{"formula": "CdV₂Cl₆", "sg": "C2/m", "xc": "r2SCAN", "remark": "not the ground state", "largest local spin magnetic moment μ_spin [μB]": 2.622}